Relaxed structures from a DFT study of a Ga vacancy near the interface of pseudomorphic Al0.5Ga0.5N on GaN(0001)

They can include metastable forms and reference structures, such as a clean host or a free molecule. Learned potentials proposed many of the starting structures, and made any amorphous part.

A periodic cell (Al40Ga119N160, charge +3), relaxed in r2SCAN:
319
Lattice="12.7344 0 0 0 11.0283 0 0 0 25.6158" pbc="T T T"
N 6.37 1.849 0.735
N 9.551 1.847 0.689
N 0.004 1.853 0.731
N 3.183 1.852 0.685
N 1.592 4.606 0.685
N 4.776 4.606 0.728
N 7.959 4.603 0.688
N 11.149 4.606 0.726
N 0.002 7.36 0.684
N 3.185 7.362 0.731
N 6.365 7.359 0.685
N 9.557 7.361 0.729
N 1.595 10.121 0.731
N 4.773 10.118 0.686
N 7.962 10.119 0.732
N 11.145 10.118 0.685
Ga 4.77 0.926 1.347
Ga 11.14 0.926 1.346
Ga 9.549 3.683 1.346
Ga 7.955 6.44 1.344
Ga 6.363 9.196 1.345
Ga 12.731 9.195 1.347
Ga 1.599 0.934 1.358
Ga 7.966 0.931 1.359
Ga 0.008 3.691 1.361
Ga 3.179 3.684 1.35
Ga 6.373 3.69 1.358
Ga 1.588 6.439 1.351
Ga 4.782 6.445 1.36
Ga 11.151 6.445 1.359
Ga 3.19 9.202 1.359
Ga 9.559 9.202 1.356
N 1.595 0.926 3.313
N 4.773 0.922 3.305
N 7.963 0.923 3.311
N 11.144 0.922 3.305
N 0.005 3.682 3.316
N 3.182 3.68 3.309
N 6.369 3.682 3.312
N 9.553 3.68 3.305
N 1.591 6.434 3.309
N 4.777 6.437 3.315
N 7.959 6.437 3.302
N 11.148 6.437 3.314
N 0 9.191 3.305
N 3.187 9.193 3.312
N 6.367 9.193 3.302
N 9.554 9.195 3.309
Ga 0.001 1.842 3.94
Ga 3.186 1.843 3.943
Ga 6.368 1.841 3.933
Ga 9.553 1.842 3.937
Ga 1.594 4.599 3.947
Ga 4.775 4.597 3.94
Ga 7.962 4.6 3.937
Ga 11.144 4.597 3.94
Ga 0.004 7.355 3.944
Ga 3.183 7.354 3.94
Ga 6.371 7.356 3.937
Ga 9.551 7.356 3.934
Ga 1.592 10.112 3.933
Ga 4.779 10.112 3.937
Ga 7.96 10.111 3.935
Ga 11.144 10.112 3.937
N 0.001 1.839 5.909
N 3.186 1.839 5.91
N 6.37 1.835 5.896
N 9.552 1.836 5.899
N 1.593 4.592 5.916
N 4.774 4.59 5.907
N 7.962 4.595 5.9
N 11.147 4.591 5.908
N 0.005 7.348 5.91
N 3.182 7.348 5.908
N 9.551 7.35 5.897
N 6.371 7.35 5.899
N 1.593 10.107 5.895
N 4.778 10.105 5.898
N 7.961 10.105 5.899
N 11.143 10.105 5.899
Ga 1.592 0.912 6.519
Ga 4.782 0.913 6.518
Ga 7.96 0.914 6.521
Ga 11.14 0.913 6.519
Ga 0.002 3.674 6.535
Ga 3.184 3.675 6.535
Ga 6.372 3.671 6.519
Ga 9.55 3.672 6.521
Ga 1.594 6.428 6.535
Ga 4.781 6.432 6.518
Ga 7.961 6.432 6.524
Ga 11.139 6.432 6.52
Ga 0.001 9.191 6.519
Ga 3.185 9.191 6.518
Ga 6.37 9.187 6.523
Ga 9.551 9.186 6.524
N 1.592 0.902 8.49
N 4.783 0.906 8.485
N 7.96 0.909 8.49
N 11.138 0.906 8.486
N 0.005 3.671 8.53
N 3.181 3.671 8.526
N 6.372 3.666 8.489
N 9.55 3.666 8.489
N 1.593 6.417 8.526
N 4.783 6.428 8.487
N 7.961 6.427 8.493
N 11.138 6.428 8.489
N 0.001 9.186 8.486
N 3.184 9.186 8.488
N 6.369 9.18 8.491
N 9.551 9.179 8.495
Ga 3.19 1.809 9.09
Ga 6.37 1.826 9.107
Ga 9.55 1.828 9.106
Ga 12.73 1.81 9.095
Ga 1.594 4.584 9.132
Ga 4.793 4.596 9.098
Ga 7.962 4.59 9.106
Ga 11.127 4.596 9.103
Ga 6.374 7.346 9.114
Ga 9.548 7.344 9.119
Ga 3.2 7.353 9.094
Ga 12.721 7.354 9.094
Ga 1.592 10.092 9.114
Ga 4.781 10.098 9.109
Ga 7.959 10.099 9.111
Ga 11.142 10.097 9.11
N 3.194 1.792 11.06
N 6.366 1.823 11.081
N 9.553 1.826 11.076
N 12.725 1.793 11.069
N 4.801 4.598 11.075
N 7.963 4.59 11.076
N 11.118 4.599 11.083
N 6.369 7.338 11.088
N 9.554 7.334 11.097
N 3.203 7.354 11.066
N 12.718 7.356 11.064
N 1.59 10.083 11.095
N 4.78 10.088 11.082
N 7.957 10.092 11.082
N 11.144 10.087 11.083
N 1.596 4.575 11.258
Ga 3.274 3.606 11.628
Ga 12.649 3.61 11.631
Ga 1.593 6.514 11.629
Ga 1.593 0.894 11.687
Ga 4.791 0.885 11.705
Ga 7.96 0.902 11.694
Ga 11.124 0.885 11.705
Ga 6.388 3.66 11.69
Ga 9.533 3.659 11.703
Ga 4.778 6.434 11.709
Ga 7.958 6.423 11.715
Ga 11.148 6.435 11.72
Ga 3.193 9.182 11.713
Ga 6.372 9.174 11.713
Ga 9.547 9.175 11.701
Ga 12.727 9.179 11.725
Al 1.602 4.566 13.527
N 0.007 3.657 13.645
N 1.569 6.4 13.635
N 1.622 0.922 13.653
N 4.741 0.873 13.686
N 7.989 0.92 13.658
N 11.112 0.871 13.686
N 3.182 3.623 13.654
N 9.522 3.645 13.683
N 6.399 3.68 13.657
N 4.771 6.447 13.698
N 7.926 6.409 13.698
N 11.217 6.449 13.714
N 12.718 9.125 13.723
N 3.204 9.163 13.694
N 6.333 9.155 13.689
N 9.584 9.19 13.664
Al 3.185 1.813 14.228
Al 9.549 1.818 14.248
Ga 12.731 1.805 14.24
Ga 4.785 4.585 14.237
Al 7.96 4.588 14.244
Ga 11.137 4.585 14.245
Ga 6.369 1.818 14.258
Al 0.076 7.309 14.299
Ga 3.126 7.31 14.309
Al 6.356 7.344 14.267
Ga 9.56 7.343 14.276
Ga 1.594 10.1 14.272
Al 4.771 10.077 14.259
Ga 7.959 10.091 14.268
Al 11.147 10.074 14.257
N 3.143 1.813 16.136
N 7.923 4.582 16.143
N 0.017 1.834 16.21
N 6.388 1.843 16.227
N 9.519 1.804 16.152
N 4.81 4.613 16.21
N 11.158 4.609 16.211
N 6.273 7.315 16.168
N 9.638 7.347 16.239
N 4.711 10.04 16.16
N 11.133 10.037 16.158
N 7.988 10.102 16.233
N 1.617 10.172 16.232
N 0.274 7.266 16.303
N 2.926 7.314 16.363
Ga 11.098 0.847 16.805
Al 1.587 0.936 16.812
Ga 4.796 0.853 16.806
Al 7.959 0.899 16.799
Al 6.41 3.668 16.794
Ga 9.486 3.656 16.802
Al 4.715 6.414 16.83
Ga 7.95 6.431 16.805
Al 11.207 6.406 16.829
Ga 0.045 9.211 16.837
Al 3.124 9.225 16.835
Ga 6.354 9.169 16.814
Al 9.559 9.171 16.806
Ga 3.478 3.494 16.891
Al 12.406 3.485 16.899
N 1.59 6.564 16.874
N 1.56 6.532 18.445
N 1.624 0.968 18.689
N 7.992 0.951 18.685
N 0.032 3.718 18.659
N 3.15 3.68 18.726
N 6.397 3.712 18.678
N 9.52 3.673 18.749
N 4.799 6.47 18.691
N 11.183 6.469 18.69
N 9.586 9.225 18.691
N 3.214 9.261 18.701
N 4.737 0.923 18.751
N 11.111 0.923 18.751
N 7.925 6.429 18.751
N 6.33 9.188 18.761
N 12.7 9.225 18.766
Al 1.584 4.641 19.225
Al 9.538 1.847 19.343
Ga 6.38 1.855 19.346
Al 7.952 4.611 19.343
Ga 3.203 7.416 19.298
Al 6.366 7.371 19.34
Ga 9.55 7.378 19.343
Al 12.711 7.412 19.281
Ga 7.965 10.126 19.346
Ga 0.011 1.832 19.369
Al 3.171 1.83 19.361
Ga 4.812 4.636 19.367
Ga 11.122 4.636 19.366
Ga 1.597 10.147 19.368
Al 4.778 10.131 19.351
Al 11.124 10.129 19.351
N 1.556 4.629 21.118
N 3.145 1.846 21.224
N 9.516 1.834 21.221
N 7.923 4.59 21.22
N 6.331 7.347 21.218
N 12.719 7.345 21.164
N 3.201 7.387 21.244
N 4.74 10.111 21.227
N 11.108 10.109 21.227
N 0.034 1.884 21.293
N 6.398 1.873 21.29
N 4.806 4.63 21.29
N 11.174 4.631 21.287
N 9.586 7.386 21.287
N 7.99 10.143 21.293
N 1.623 10.156 21.301
Al 1.598 0.945 21.89
Ga 4.769 0.934 21.886
Al 7.964 0.936 21.879
Ga 11.129 0.933 21.887
Al 0.015 3.713 21.853
Ga 3.163 3.704 21.859
Al 6.376 3.692 21.882
Ga 9.537 3.683 21.884
Ga 7.951 6.444 21.879
Ga 1.584 6.454 21.864
Al 4.778 6.46 21.866
Al 11.156 6.46 21.861
Al 3.188 9.214 21.871
Ga 6.36 9.202 21.88
Al 9.555 9.21 21.879
Ga 12.726 9.201 21.87
N 0.048 3.72 23.739
N 4.807 6.472 23.75
N 11.187 6.472 23.746
N 4.74 0.916 23.827
N 11.113 0.917 23.827
N 1.628 0.957 23.767
N 7.996 0.956 23.763
N 3.142 3.678 23.804
N 6.403 3.713 23.763
N 9.521 3.672 23.825
N 1.559 6.427 23.805
N 7.926 6.428 23.823
N 3.22 9.221 23.754
N 6.333 9.185 23.825
N 9.588 9.226 23.762
N 12.702 9.18 23.815
Ga 0.008 1.863 24.403
Al 3.18 1.856 24.41
Ga 6.374 1.856 24.408
Al 9.549 1.85 24.414
Al 1.59 4.612 24.41
Ga 4.779 4.616 24.398
Al 7.957 4.608 24.413
Ga 11.155 4.616 24.396
Al -0.001 7.364 24.409
Ga 3.189 7.37 24.404
Al 6.364 7.364 24.408
Ga 9.56 7.369 24.401
Ga 1.598 10.125 24.403
Al 4.772 10.12 24.41
Ga 7.966 10.126 24.405
Al 11.142 10.12 24.409

A periodic cell (Al40Ga119N160, charge +2, net moment 1 μB), relaxed in r2SCAN:
319
Lattice="12.7344 0 0 0 11.0283 0 0 0 25.6158" pbc="T T T"
N 0.013 1.847 0.726
N 3.192 1.844 0.686
N 6.38 1.843 0.736
N 9.562 1.841 0.683
N 1.602 4.6 0.682
N 4.787 4.599 0.732
N 7.97 4.597 0.686
N 11.159 4.603 0.719
N 0.013 7.354 0.677
N 3.196 7.356 0.73
N 6.378 7.354 0.687
N 9.57 7.356 0.722
N 1.603 10.114 0.726
N 4.784 10.113 0.689
N 7.974 10.114 0.73
N 11.156 10.112 0.676
Ga 4.779 0.921 1.347
Ga 11.15 0.919 1.339
Ga 3.188 3.678 1.348
Ga 9.56 3.678 1.34
Ga 1.597 6.434 1.346
Ga 7.968 6.435 1.34
Ga 0.006 9.189 1.341
Ga 6.373 9.191 1.343
Ga 9.57 9.196 1.349
Ga 1.607 0.927 1.354
Ga 7.977 0.925 1.356
Ga 0.017 3.686 1.355
Ga 6.384 3.683 1.358
Ga 4.792 6.44 1.358
Ga 11.162 6.44 1.353
Ga 3.198 9.197 1.355
N 1.597 0.922 3.309
N 4.774 0.92 3.304
N 7.964 0.921 3.308
N 11.146 0.919 3.298
N 0.007 3.679 3.309
N 3.183 3.677 3.306
N 6.371 3.679 3.311
N 9.555 3.677 3.299
N 1.593 6.432 3.304
N 4.779 6.435 3.312
N 7.961 6.434 3.298
N 11.15 6.435 3.308
N 0.002 9.188 3.299
N 3.188 9.191 3.309
N 6.368 9.191 3.3
N 9.557 9.192 3.303
Ga 0.002 1.84 3.935
Ga 3.187 1.841 3.943
Ga 6.369 1.838 3.934
Ga 9.555 1.839 3.933
Ga 1.595 4.596 3.944
Ga 4.776 4.595 3.939
Ga 7.963 4.598 3.934
Ga 11.146 4.595 3.936
Ga 0.005 7.353 3.94
Ga 3.184 7.352 3.938
Ga 6.372 7.354 3.936
Ga 9.553 7.353 3.93
Ga 1.593 10.11 3.931
Ga 4.779 10.11 3.937
Ga 7.961 10.109 3.932
Ga 11.146 10.11 3.933
N 3.18 1.84 5.907
N 6.362 1.835 5.894
N 9.545 1.835 5.891
N 12.73 1.839 5.9
N 1.588 4.593 5.909
N 4.767 4.591 5.904
N 7.953 4.594 5.893
N 11.141 4.59 5.9
N -0.001 7.349 5.903
N 3.175 7.348 5.902
N 9.544 7.35 5.89
N 6.362 7.351 5.895
N 1.587 10.107 5.891
N 4.771 10.106 5.896
N 7.952 10.106 5.892
N 11.138 10.107 5.891
Ga 1.586 0.913 6.521
Ga 4.773 0.913 6.523
Ga 7.953 0.914 6.52
Ga 11.134 0.916 6.516
Ga 3.176 3.676 6.537
Ga 6.363 3.671 6.52
Ga 9.542 3.672 6.516
Ga 12.731 3.675 6.532
Ga 1.586 6.428 6.534
Ga 4.772 6.432 6.521
Ga 7.952 6.432 6.52
Ga 11.133 6.432 6.516
Ga 3.178 9.19 6.521
Ga 6.361 9.188 6.525
Ga 9.543 9.188 6.518
Ga 12.729 9.192 6.519
N 1.58 0.907 8.487
N 4.765 0.908 8.487
N 7.944 0.912 8.485
N 11.126 0.913 8.477
N 3.166 3.674 8.522
N 6.354 3.667 8.486
N 9.533 3.669 8.476
N 12.728 3.673 8.517
N 1.578 6.422 8.515
N 4.764 6.43 8.486
N 7.941 6.429 8.483
N 11.123 6.431 8.479
N 3.171 9.186 8.486
N 6.351 9.184 8.489
N 9.534 9.185 8.481
N 12.723 9.191 8.48
Ga 3.174 1.817 9.101
Ga 6.354 1.829 9.112
Ga 9.535 1.832 9.103
Ga 12.718 1.816 9.098
Ga 1.578 4.592 9.14
Ga 4.775 4.598 9.106
Ga 7.945 4.592 9.104
Ga 11.113 4.595 9.094
Ga 6.354 7.349 9.117
Ga 9.528 7.349 9.107
Ga 3.179 7.354 9.105
Ga 12.707 7.357 9.094
Ga 1.58 10.097 9.117
Ga 4.762 10.099 9.119
Ga 7.943 10.102 9.112
Ga 11.125 10.104 9.102
N 3.173 1.807 11.069
N 6.342 1.826 11.081
N 9.529 1.831 11.066
N 12.709 1.802 11.067
N 4.774 4.601 11.08
N 7.938 4.593 11.066
N 11.098 4.591 11.059
N 6.338 7.343 11.085
N 9.518 7.344 11.069
N 3.173 7.355 11.073
N 12.693 7.364 11.052
N 1.579 10.092 11.088
N 4.753 10.092 11.09
N 7.932 10.098 11.077
N 11.115 10.101 11.062
N 1.573 4.591 11.228
Ga 3.236 3.625 11.647
Ga 12.637 3.624 11.636
Ga 1.574 0.898 11.699
Ga 4.765 0.892 11.717
Ga 7.94 0.906 11.696
Ga 11.104 0.896 11.701
Ga 6.364 3.664 11.694
Ga 9.512 3.664 11.698
Ga 4.75 6.438 11.722
Ga 7.932 6.427 11.71
Ga 11.109 6.434 11.689
Ga 1.557 6.522 11.659
Ga 3.167 9.178 11.733
Ga 6.348 9.179 11.719
Ga 9.526 9.18 11.696
Ga 12.701 9.197 11.711
N 12.715 3.668 13.643
Al 1.565 4.595 13.601
N 11.136 6.438 13.632
N 1.603 0.928 13.663
N 4.712 0.877 13.697
N 7.966 0.926 13.656
N 11.085 0.896 13.673
N 3.149 3.644 13.674
N 9.49 3.65 13.67
N 6.373 3.679 13.656
N 1.509 6.428 13.663
N 4.742 6.449 13.705
N 7.886 6.409 13.68
N 3.178 9.147 13.72
N 6.306 9.161 13.692
N 9.555 9.199 13.652
N 12.679 9.176 13.665
Al 3.159 1.825 14.248
Al 9.524 1.831 14.248
Ga 12.707 1.814 14.245
Al 7.935 4.593 14.244
Ga 11.101 4.604 14.238
Ga 6.347 1.819 14.265
Ga 4.771 4.591 14.256
Al 6.333 7.347 14.269
Ga 9.522 7.346 14.272
Al 12.676 7.356 14.309
Ga 1.558 10.091 14.282
Al 4.742 10.076 14.277
Ga 7.937 10.097 14.271
Al 11.116 10.097 14.254
Ga 3.092 7.288 14.354
N 7.904 4.582 16.143
N 12.543 7.414 16.114
N 11.072 10.115 16.145
N 3.126 1.84 16.155
N 6.374 1.837 16.233
N 9.492 1.828 16.151
N 0.011 1.859 16.215
N 4.836 4.605 16.226
N 11.122 4.62 16.201
N 6.286 7.328 16.166
N 9.519 7.362 16.228
N 4.691 10.039 16.177
N 1.601 10.142 16.241
N 7.96 10.119 16.233
N 3.079 7.24 16.472
Al 1.574 0.922 16.811
Ga 4.776 0.861 16.812
Al 7.951 0.906 16.799
Ga 11.078 0.88 16.8
Al 6.411 3.655 16.802
Ga 9.479 3.673 16.796
Ga 7.929 6.435 16.808
Al 11.14 6.475 16.766
Ga 6.347 9.175 16.819
Al 9.538 9.184 16.786
Ga 12.696 9.158 16.766
Al 12.402 3.525 16.89
Ga 3.446 3.55 16.907
Al 4.807 6.401 16.862
Al 3.116 9.194 16.867
N 2.158 6.258 17.093
N 1.788 6.451 18.495
N 8.007 0.946 18.689
N 1.64 0.956 18.692
N 0.068 3.727 18.655
N 6.425 3.697 18.69
N 4.875 6.45 18.727
N 11.204 6.457 18.664
N 3.24 9.248 18.73
N 9.601 9.22 18.68
N 12.721 9.204 18.735
N 4.758 0.909 18.761
N 11.127 0.923 18.753
N 3.196 3.648 18.765
N 9.54 3.666 18.751
N 7.954 6.417 18.764
N 6.35 9.177 18.773
Al 0.033 7.381 19.193
Ga 6.397 1.844 19.349
Al 9.556 1.843 19.34
Al 1.641 4.603 19.267
Al 7.977 4.603 19.345
Ga 11.145 4.641 19.346
Ga 9.586 7.371 19.327
Ga 7.987 10.12 19.341
Al 11.152 10.113 19.324
Ga 0.027 1.832 19.355
Al 3.194 1.81 19.364
Ga 4.846 4.616 19.386
Ga 3.305 7.415 19.363
Al 6.416 7.363 19.361
Ga 1.601 10.127 19.351
Al 4.802 10.124 19.358
N 0.029 7.321 21.113
N 3.166 1.828 21.233
N 9.536 1.825 21.222
N 1.585 4.604 21.15
N 7.947 4.58 21.227
N 6.365 7.341 21.24
N 4.766 10.102 21.238
N 11.133 10.096 21.211
N 0.054 1.873 21.288
N 6.418 1.864 21.297
N 4.833 4.619 21.312
N 11.199 4.62 21.278
N 3.249 7.381 21.292
N 9.617 7.379 21.281
N 1.644 10.142 21.296
N 8.014 10.136 21.294
Al 11.193 6.452 21.833
Ga 0.016 9.178 21.84
Al 1.614 0.93 21.883
Ga 4.791 0.924 21.889
Al 7.986 0.927 21.876
Ga 11.151 0.918 21.872
Al 0.034 3.699 21.853
Ga 3.191 3.684 21.87
Al 6.402 3.681 21.888
Ga 9.564 3.676 21.875
Ga 1.612 6.442 21.857
Al 4.816 6.447 21.888
Ga 7.987 6.436 21.878
Al 3.211 9.212 21.879
Ga 6.386 9.196 21.885
Al 9.58 9.201 21.866
N 0.063 3.71 23.741
N 11.211 6.466 23.729
N 1.643 0.947 23.764
N 4.758 0.909 23.833
N 8.014 0.948 23.763
N 11.129 0.906 23.819
N 3.162 3.667 23.816
N 6.423 3.703 23.77
N 9.541 3.665 23.822
N 1.578 6.419 23.804
N 7.95 6.42 23.826
N 4.832 6.461 23.768
N 3.237 9.218 23.763
N 6.352 9.179 23.832
N 9.607 9.218 23.754
N 12.719 9.167 23.798
Al 3.195 1.845 24.409
Ga 6.392 1.847 24.408
Al 9.567 1.843 24.406
Ga 0.022 1.853 24.396
Al 1.607 4.603 24.406
Ga 4.798 4.604 24.403
Al 7.978 4.6 24.41
Ga 11.173 4.611 24.386
Al 0.018 7.356 24.399
Ga 3.208 7.363 24.401
Al 6.387 7.358 24.411
Ga 9.585 7.362 24.389
Ga 1.61 10.115 24.395
Al 4.79 10.114 24.412
Ga 7.986 10.119 24.401
Al 11.161 10.11 24.396

A periodic cell (Al40Ga119N160, charge +1), relaxed in r2SCAN:
319
Lattice="12.7344 0 0 0 11.0283 0 0 0 25.6158" pbc="T T T"
N 0 1.84 0.74
N 3.181 1.838 0.691
N 6.368 1.84 0.737
N 9.548 1.838 0.693
N 1.588 4.597 0.684
N 4.776 4.598 0.736
N 7.956 4.596 0.691
N 11.142 4.597 0.738
N 3.183 7.354 0.726
N 6.365 7.353 0.69
N 9.551 7.355 0.737
N 12.732 7.352 0.683
N 1.592 10.112 0.736
N 4.773 10.11 0.69
N 7.96 10.112 0.736
N 11.139 10.11 0.692
Ga 4.769 0.917 1.345
Ga 11.136 0.917 1.348
Ga 3.175 3.676 1.341
Ga 9.544 3.674 1.347
Ga 1.586 6.432 1.339
Ga 7.952 6.432 1.345
Ga 6.361 9.189 1.344
Ga 12.729 9.187 1.342
Ga 1.596 0.923 1.358
Ga 7.963 0.923 1.359
Ga 0.006 3.682 1.356
Ga 6.371 3.681 1.357
Ga 4.777 6.439 1.352
Ga 11.149 6.439 1.355
Ga 3.188 9.193 1.352
Ga 9.555 9.195 1.358
N 1.594 0.923 3.311
N 4.774 0.921 3.302
N 7.962 0.922 3.312
N 11.141 0.92 3.305
N 0.003 3.68 3.311
N 3.181 3.678 3.3
N 6.37 3.679 3.31
N 9.549 3.677 3.305
N 1.591 6.435 3.3
N 4.778 6.438 3.307
N 7.959 6.434 3.303
N 11.146 6.437 3.31
N 3.186 9.194 3.308
N 6.367 9.193 3.301
N 9.553 9.194 3.311
N 12.733 9.191 3.302
Ga 0 1.84 3.935
Ga 3.185 1.841 3.936
Ga 6.367 1.84 3.934
Ga 9.552 1.84 3.94
Ga 1.594 4.599 3.936
Ga 4.775 4.597 3.929
Ga 7.96 4.598 3.938
Ga 11.142 4.597 3.933
Ga 0.002 7.355 3.936
Ga 3.184 7.355 3.93
Ga 6.37 7.356 3.934
Ga 9.551 7.354 3.933
Ga 1.592 10.112 3.931
Ga 4.778 10.113 3.934
Ga 7.96 10.111 3.935
Ga 11.145 10.112 3.938
N 0.001 1.84 5.896
N 3.186 1.841 5.895
N 6.37 1.841 5.894
N 9.554 1.84 5.899
N 1.594 4.598 5.895
N 4.778 4.597 5.888
N 7.961 4.599 5.896
N 11.143 4.598 5.894
N 0.003 7.356 5.896
N 3.187 7.357 5.892
N 6.373 7.357 5.891
N 9.554 7.356 5.894
N 1.593 10.115 5.891
N 4.781 10.115 5.892
N 7.963 10.112 5.895
N 11.145 10.113 5.897
Ga 1.594 0.923 6.523
Ga 4.778 0.924 6.521
Ga 7.96 0.921 6.523
Ga 11.145 0.921 6.525
Ga 0 3.678 6.518
Ga 3.188 3.679 6.517
Ga 6.369 3.679 6.52
Ga 9.551 3.678 6.522
Ga 1.596 6.438 6.517
Ga 4.782 6.435 6.511
Ga 7.963 6.437 6.52
Ga 11.144 6.436 6.518
Ga 0.003 9.196 6.52
Ga 3.187 9.199 6.513
Ga 6.371 9.194 6.519
Ga 9.554 9.193 6.524
N 1.595 0.926 8.489
N 4.778 0.928 8.482
N 7.96 0.92 8.486
N 11.146 0.92 8.488
N -0.001 3.678 8.483
N 3.188 3.679 8.478
N 6.369 3.68 8.482
N 9.55 3.676 8.483
N 1.599 6.44 8.481
N 4.79 6.434 8.469
N 7.967 6.437 8.479
N 11.145 6.435 8.483
N 0.004 9.198 8.482
N 3.189 9.207 8.472
N 6.372 9.195 8.478
N 9.557 9.194 8.489
Ga 0.001 1.84 9.111
Ga 3.189 1.845 9.11
Ga 6.37 1.842 9.11
Ga 9.552 1.838 9.108
Ga 1.596 4.595 9.09
Ga 4.778 4.6 9.104
Ga 7.96 4.601 9.104
Ga 11.139 4.595 9.102
Ga 0.001 7.36 9.092
Ga 3.205 7.367 9.076
Ga 6.377 7.358 9.103
Ga 9.553 7.355 9.11
Ga 1.596 10.114 9.109
Ga 4.785 10.119 9.105
Ga 7.962 10.11 9.113
Ga 11.149 10.112 9.114
N 3.224 7.38 11.023
N 3.188 1.85 11.08
N 6.369 1.842 11.073
N 9.554 1.832 11.07
N 12.733 1.842 11.082
N 1.593 4.598 11.057
N 4.771 4.599 11.072
N 7.957 4.601 11.064
N 11.132 4.591 11.072
N 0.003 7.359 11.059
N 6.386 7.361 11.06
N 9.558 7.353 11.079
N 1.591 10.115 11.079
N 4.791 10.125 11.063
N 7.966 10.107 11.077
N 11.155 10.111 11.086
Ga 1.641 6.464 11.602
Ga 1.596 0.927 11.697
Ga 4.78 0.925 11.709
Ga 7.957 0.916 11.695
Ga 11.142 0.921 11.71
Ga 3.183 3.687 11.694
Ga 6.367 3.68 11.691
Ga 9.534 3.667 11.692
Ga 12.728 3.685 11.675
Ga 4.793 6.446 11.685
Ga 7.962 6.436 11.707
Ga 11.147 6.428 11.677
Ga 0.009 9.189 11.701
Ga 3.202 9.204 11.687
Ga 6.37 9.192 11.708
Ga 9.556 9.192 11.702
N 1.655 6.472 13.525
N 6.386 3.695 13.649
N 4.838 6.456 13.627
N 3.228 9.243 13.629
N 4.738 0.925 13.682
N 7.981 0.925 13.653
N 11.122 0.896 13.691
N 1.621 0.954 13.663
N 9.488 3.633 13.66
N 0.018 3.718 13.661
N 3.12 3.7 13.714
N 7.95 6.416 13.679
N 11.194 6.429 13.661
N 12.725 9.134 13.727
N 6.34 9.176 13.679
N 9.598 9.205 13.666
Al 1.573 4.714 14.09
Al 0.094 7.28 14.096
Al 9.536 1.817 14.249
Al 3.181 1.866 14.243
Ga 4.78 4.625 14.247
Al 7.944 4.596 14.248
Ga 6.368 1.844 14.269
Ga 0.005 1.855 14.263
Ga 11.079 4.56 14.258
Ga 9.57 7.349 14.267
Ga 3.236 7.388 14.309
Al 6.38 7.355 14.262
Ga 1.622 10.117 14.253
Al 4.781 10.123 14.259
Ga 7.961 10.1 14.274
Al 11.159 10.096 14.251
N 0.753 5.213 15.87
N 0.12 6.311 15.873
N 9.484 1.772 16.148
N 7.896 4.581 16.145
N 0.036 1.911 16.233
N 3.155 1.866 16.152
N 6.403 1.865 16.237
N 10.973 4.494 16.23
N 4.826 4.634 16.216
N 6.383 7.326 16.156
N 9.65 7.352 16.229
N 3.352 7.463 16.168
N 4.759 10.129 16.155
N 8.005 10.099 16.235
N 11.132 10.088 16.16
N 1.651 10.188 16.223
Ga 4.807 0.891 16.822
Al 7.946 0.883 16.808
Al 1.613 0.995 16.818
Ga 11.104 0.958 16.814
Ga 9.418 3.598 16.833
Al 6.395 3.686 16.807
Al 12.539 3.692 16.847
Al 11.055 6.258 16.846
Ga 7.959 6.427 16.812
Al 4.755 6.491 16.795
Al 3.216 9.159 16.797
Ga 6.356 9.169 16.799
Al 9.565 9.169 16.815
Ga 3.489 3.549 16.941
Ga 0.035 9.55 16.938
N 1.62 0.945 18.698
N 7.984 0.93 18.698
N 0.018 3.698 18.69
N 6.389 3.699 18.696
N 11.174 6.438 18.69
N 4.817 6.458 18.691
N 3.222 9.223 18.692
N 9.586 9.204 18.699
N 4.736 0.909 18.77
N 11.105 0.899 18.761
N 9.491 3.639 18.784
N 3.147 3.656 18.776
N 7.934 6.411 18.765
N 6.333 9.171 18.759
N 12.699 9.179 18.77
N 1.543 6.407 18.889
Al 1.568 4.65 19.337
Al 0.033 7.309 19.333
Ga 3.134 7.327 19.284
Al 6.355 7.351 19.338
Al 4.768 10.097 19.343
Ga 7.955 10.105 19.347
Ga 0.004 1.845 19.359
Al 3.171 1.819 19.375
Ga 6.371 1.845 19.355
Al 9.527 1.824 19.36
Ga 4.798 4.645 19.374
Al 7.941 4.594 19.358
Ga 11.128 4.589 19.374
Ga 9.557 7.352 19.354
Ga 1.642 10.111 19.373
Al 11.111 10.107 19.369
N 3.144 1.813 21.243
N 9.51 1.812 21.24
N 1.55 4.541 21.239
N 7.914 4.574 21.239
N 6.332 7.331 21.228
N 12.666 7.349 21.236
N 4.74 10.093 21.23
N 11.1 10.092 21.239
N 0.022 1.851 21.304
N 6.395 1.857 21.305
N 4.8 4.614 21.311
N 11.165 4.61 21.311
N 3.225 7.38 21.297
N 9.575 7.368 21.303
N 1.618 10.129 21.309
N 7.987 10.125 21.301
Ga 1.581 6.431 21.816
Al 1.59 0.921 21.89
Ga 4.766 0.909 21.884
Al 7.957 0.917 21.884
Ga 11.127 0.914 21.89
Al 0.003 3.675 21.888
Ga 3.164 3.672 21.887
Al 6.365 3.679 21.887
Ga 9.53 3.668 21.887
Al 4.769 6.449 21.875
Ga 7.941 6.43 21.882
Al 11.141 6.441 21.886
Al 3.192 9.181 21.875
Ga 6.353 9.182 21.876
Al 9.548 9.19 21.884
Ga 12.718 9.18 21.886
N 1.623 0.942 23.774
N 4.739 0.9 23.835
N 7.991 0.939 23.771
N 11.104 0.899 23.837
N 0.028 3.694 23.775
N 3.148 3.656 23.837
N 6.4 3.696 23.774
N 9.511 3.655 23.836
N 1.552 6.413 23.805
N 7.922 6.414 23.834
N 4.811 6.454 23.768
N 11.172 6.452 23.774
N 3.217 9.215 23.768
N 6.33 9.171 23.83
N 9.584 9.211 23.771
N 12.697 9.174 23.836
Ga 0.002 1.842 24.41
Al 3.179 1.838 24.413
Ga 6.369 1.841 24.406
Al 9.543 1.836 24.415
Al 1.585 4.601 24.399
Ga 4.777 4.602 24.403
Al 7.952 4.595 24.413
Ga 11.143 4.598 24.407
Al 0 7.347 24.399
Ga 3.179 7.352 24.386
Al 6.36 7.351 24.41
Ga 9.553 7.354 24.406
Ga 1.596 10.112 24.404
Al 4.769 10.107 24.41
Ga 7.96 10.111 24.404
Al 11.137 10.107 24.414
